First-principles data

[r2SCAN + dilute-defect thermodynamics] trigonal Cu2Al3 (P-3m1), Cu-rich by 0.2 at.% (remark: this method missed its lab check on diffusion in compounds; a lower path may exist): effective activation energy at 300 °C of diffusion by the Cu vacancy, formation plus migration (along c) = 2.46 eV, effective activation energy at 300 °C of diffusion by the Al antisite-vacancy pair, formation plus migration (along c) = 3.64 eV, effective activation energy at 300 °C of diffusion by the Cu antisite-vacancy pair, formation plus migration (along c) = 1.40 eV, effective activation energy at 300 °C of diffusion by the divacancy, formation plus migration (along c) = 1.56 eV, effective activation energy at 300 °C of diffusion by the Cu interstitial, formation plus migration (along c) = 2.21 eV
[optB88-vdW//r2SCAN+rVV10] amorphous Si3N4 with surface densities of 4.3 NH2 and 4.3 NH per nm², reaction RuO4 → RuO4* (in which the surface's Si-N bond parts) at a full inhibitor layer of butanoic acid (bound by nPrCOOH + NH2* → C4H7O2* + NH3; 4.3 per nm²), cell footprint 1.16 nm² (remark: not checked against measurements; from a constrained structure, not a true saddle; its edge-sharing tetrahedra may be unusually reactive; its electronic state is in doubt; one patch of a glass that a learned potential made; the slab has a lower form): transition-state energy (relative to the separated reactants) = 4.63 eV, activation barrier (from the adsorbed state) = 5.28 eV, shift of the transition-state energy by the inhibitor (inhibited less uninhibited surface, each at its best site) = 4.44 eV
[B2GP-PLYP-D3(BJ)//ωB97X-D3(BJ)] H⁻ + IrF3⁺ ion-pair channel of gas-phase IrHF3 under electron impact (remark: not checked against measurements; includes a large, rough spin-orbit shift; a ground state's spin is unsure): thermochemical threshold energy at 0 K = 12.68 eV
[PBE0-D3(BJ)/SMD//B3LYP-D4 with no outer waters] complexation reaction [Al(H2O)6]³⁺ + C4H2O4²⁻ = [Al(C4H2O4)(H2O)4]⁺ + 2 H2O in water, ligand, in any protonation state: maleate (remark: the same calculation in ωB97M-V/SMD missed its lab check; the method's mean absolute error on like measurements is 8.8 log units): log10 of the binding constant at 25 °C = 21.8